DFT results

r²SCAN+rVV10 on rescaled rev-vdW-DF2 geometries gives a layer of F adatoms on Si-terminated TaSi2(10-12) (9.8 F atoms/nm²) (remark: the same calculation in rev-vdW-DF2 missed its lab check on pure metals; the layer reconstructs the surface, and other reconstructions may be lower; metastable, as a structure with a displaced host atom lies lower) a mean adsorption energy per F atom (F taken from gaseous HF minus ½ H2, negative if exothermic) of -1.30 eV.

rev-vdW-DF2 gives a layer of atomic F on the Si/Ti-terminated C54-TiSi2(131) surface (axes a < b < c, 9.5 F atoms/nm²) (remark: this method missed its lab check on pure metals; metastable, as a structure with a displaced host atom lies lower) a mean adsorption energy per F atom (F taken from gaseous HF minus ½ H2, negative if exothermic) of -1.36 eV.